{"compound": "Al10 Nb1 Ni2 Ta1 Ti2", "space_group": "I4/mmm", "method": "GAM", "magnetic moment [Bohr magnetons per atom]": 0.1}
{"compound": "Mn1 W5", "space_group": "Cmmm", "system": "opposite spins on successive (110) layers", "method": "DFT (PBEsol)", "magnetic moment [Bohr magnetons per atom]": 0.0}
{"compound": "Cr1 Pt9 Sc2", "space_group": "P4/mmm", "method": "DFT (PBEsol)", "magnetic moment [Bohr magnetons per atom]": 0.2}
{"compound": "Fe1 La1 N1 Sn1", "space_group": "P4/nmm", "system": "FM", "method": "r2SCAN meta-GGA", "magnetic moment [Bohr magnetons per atom]": 0.6}